When the boron–germanium complex (B_Si–Ge_Si) in α-quartz silica (charge -1, atom: Ge with 4 O at 1.71 to 1.76 Å, part of the defect) is calculated with r2SCAN ΔSCF (remark: such values missed their lab check), the Ge 2p XPS chemical shift vs. Ge on the Si site (q = 0) is -1.24 eV, the initial-state term of ΔE_B(Ge 2p) (reference: Ge on the Si site, defect charge 0) is -1.20 eV and the final-state component of the Ge 2p CLS (vs. Ge_Si with q = 0) is -0.04 eV.